First-principles data

LAK ΔSCF on r2SCAN geometries predicts that an O atom (of a hydroxyl; neighbours Ga at 2.00 Å (which has 5 O), Zn at 2.00 Å (4 O), Zn at 2.12 Å (4 O); H at 0.981 Å; 0.98 Å from the defect) at interstitial H (charge -1; as a hydroxyl; nearest metals Zn at 2.4 Å, Ga at 2.5 Å, Zn at 2.6 Å, Ga at 2.6 Å and In at 3.1 Å) in amorphous In-Ga-Zn oxide (In:Ga:Zn = 1:4:1) (remark: a learned potential made the glass; metals trap two of the electrons, and in HSE06 such forms are almost never as stable as charge +1; includes a lasting rearrangement of the glass; without the cell's charged background, about 0.2 eV higher per unit of positive charge) has a core-level O 1s binding-energy shift (relative to its element's mean in the defect-free film) of 1.19 eV.

r2SCAN meta-GGA gives a Ga atom (bonded to 5 O; 3.61 Å from the defect) at interstitial H (charge -1; as H on metal; nearest metals Ga at 1.6 Å, Ga at 2.3 Å, Ga at 2.6 Å, Ga at 3.0 Å and Ga at 3.2 Å) in non-crystalline Ga-Zn oxide of metal composition Ga:Zn = 5:1 (remark: not checked against measurements; a learned potential made the glass; usually not the lowest form at this charge; without the cell's charged background, about 0.2 eV higher per unit of positive charge; with the core hole its sign may differ) an initial-state Ga 1s binding-energy shift (relative to its element's mean in the defect-free film) of -0.01 eV and an initial-state Ga 1s binding-energy shift (relative to the same atom without the defect) of -0.14 eV.

HSE06 on r2SCAN geometries predicts that an O atom (bonded to 4 In; 3.77 Å from the defect) at interstitial H (charge +1; as a hydroxyl; nearest metals Ga at 2.2 Å, Ga at 2.4 Å, Zn at 2.5 Å, In at 3.0 Å and In at 3.0 Å) in non-crystalline In–Ga–Zn oxide with [In]:[Ga]:[Zn] = 3:2:1 (remark: such values missed their lab check; a learned potential made the glass; the sign means little, as η is near 1) has a quadrupole coupling C_Q of ¹⁷O of 2.54 MHz.

HSE06 on r2SCAN+rVV10 geometries gives Mg-doped polar orthorhombic HfO2 (Pca2₁) with Mg on 6.25% of cation sites and charge-compensating vacancies on 3.12% of O sites (εxx = εyy = -2% referred to the polar phase's (111) plane, this phase's own lowest-energy orientation, one SQS realization, Hf30Mg2O62) (remark: not checked against measurements) an energy relative to the polar Pca21 film of 0.0 meV per formula unit.

binary-encounter-Bethe (BEB) theory on Hartree-Fock orbitals with an ωB97M-V threshold gives gaseous P(iPr)3 (name: triisopropylphosphine) (remark: not checked against measurements) an electron energy at the peak of the ionization cross section of 72 eV.

G0W0@r2SCAN + r2SCAN relaxation energies gives a Cl_i center in ScAl7N8 (space group No. 8) (chemically ordered alloy) (remark: a lower state may be missing; not converged with the cell's size; the host's gap may be too narrow; the guest may have taken a host atom's site; not checked against measurements) a transition level above valence band (+2/+1) of 0.76 eV.

r2SCAN+rVV10 predicts that a (001)-oriented polar orthorhombic Hf0.5Zr0.5O2 film (space group Pca2_1) between two short-circuited HfN(110) electrodes (NaCl-type HfN strained onto a cation-ordered film of 8 cation planes, sharp-interface monodomain model, polarization relative to the cubic CaF₂-type structure) (remark: not checked against measurements) has a mean out-of-plane polar cation-anion offset in the bulk of 0.29 Å.

transition-state theory on r2SCAN+rVV10 predicts that Co/Al(2 ML)/Ru(0001) (single adatom, pseudomorphic film) (remark: not checked against measurements; the adatom is metastable, as it's lower once it enters or rearranges the surface; the added element's arrangement is assumed; only a scale, as the barrier is under 3 kT) has a rate per path of hopping in the easiest direction (400 °C) of 2e+11 s⁻¹.

r2SCAN meta-GGA predicts that P_Ni substitutional defect in amorphous Ni60Nb40 (avg. over sites) (remark: this method missed its lab check; a learned potential made the glass; some hops differ from the host atom's; only 2 sites gave a value; sites were chosen for an easy hop of the host's atom) has an activation energy of the vacancy hop relative to Ni's own (barrier difference less binding) of -0.29 eV.

r2SCAN+rVV10 predicts that the reaction CH3* + H* → CH4(g) (recombinative desorption) at two bonded surface atoms (Ga-CH3 and P-H) on (110)-oriented GaP surface, otherwise free of adsorbates (in-plane supercell area of 1.25 nm²) (remark: its k-points omit Γ, so the gap may be too wide) has a lowest unoccupied level of the slab (after the step, with any gaseous product gone, relative to vacuum) of -3.92 eV.

rev-vdW-DF2 predicts that subsurface interstitial N under the Si/Ti-terminated C54-TiSi2(131) surface (axes a < b < c, 1.4 N atoms/nm², most stable site 2.15 to 4.3 Å deep) has a height of N above the clean surface's top atoms of -3.22 Å, a distance from N to the nearest Si of 1.74 Å, a distance from N to the nearest Ti of 1.90 Å and a Bader charge of N of -2.07 e.

r2SCAN with a full core hole gives an O atom (neighbours Ga at 1.83 Å (which has 4 O), Ga at 1.86 Å (4 O), In at 2.17 Å (5 O); 2.64 Å from the defect) at an O vacancy (charge 0; the missing O was bonded to 2 In and 2 Ga; nearest metals Ga at 1.5 Å, In at 1.8 Å, In at 2.2 Å, Ga at 2.5 Å and Ga at 3.7 Å) in non-crystalline In-Ga oxide of metal composition In:Ga = 1:2 (broadening = 1 eV, energy calibrated to expt. ZnO peak) (remark: such values missed their lab check; a learned potential made the glass) an onset of the O K-edge absorption (where the cross-section reaches 0.25 Mb) of 532.55 eV, a centroid of the O K-edge absorption (over 528 to 548 eV) of 538.36 eV, a peak energy of the O K-edge absorption (1st of 2 peaks) of 534.1 eV and a peak energy of the O K-edge absorption (2nd of 2 peaks) of 535.6 eV.

HSE06 ΔSCF on r2SCAN+rVV10 geometries predicts that an F atom (in F3S; bonded to S; F-S 1.56 Å; one of 2 alike) of reacted SF4 (split into F3S (on O) and F (on Al)) on bare α-Al2O3(0001) (coverage 0.73 per nm²) (remark: not checked against measurements; other products may be lower; less sure, as electrons probably drifted into a level that the hole pulls down) has a core-level F 1s binding-energy shift (relative to F bonded to S in gaseous SF4, a mean over 4 such atoms) of -0.79 eV.

HSE06 hybrid DFT gives the Ta_Hf–Al_Hf center in o-HfO2 (space group No. 29) (charge +1, spin 1/2, about C1 symmetry, nucleus: O with 1 Al at 1.96 Å and 2 Hf at 2.04 to 2.17 Å, 2.4 Å from the atom with the most spin) (remark: the electron may be partly the host's own) a net p spin on the atom (in its PAW sphere) of 0.131 electrons.

DFT (PBEsol) gives diffusion of the pair of substitutional Cl and a vacancy on Si sites along the Σ5 (210)[001] symmetric tilt grain boundary in fluorite NiSi2 (remark: not checked against measurements) a migration barrier (along [001]) of 2.18 eV, a migration barrier (along [1-20]) of 2.18 eV, a migration barrier in the easiest direction minus the bulk's of 0.57 eV and a migration barrier in the easiest direction minus the bulk's, plus the segregation energy of -0.64 eV.

r2SCAN+rVV10 predicts that the etch step (*O)3Si(OH) + HF(g) + NH3(g) → (*O)2SiF(OH) + *OH + NH3(g) (HF breaking the Si-O back bond, with NH3 as the proton's relay) on α-quartz SiO2(10-10) with 7.6 vicinal silanols per nm² (1.31 nm² cell) (remark: this method missed its lab check on barriers; a better way to the gas may need less; a higher saddle may lie on the way; a proton is already shared or passed in the adsorbed state) has an overall barrier (largest rise from any state to a later one, desorption included) of 2.12 eV.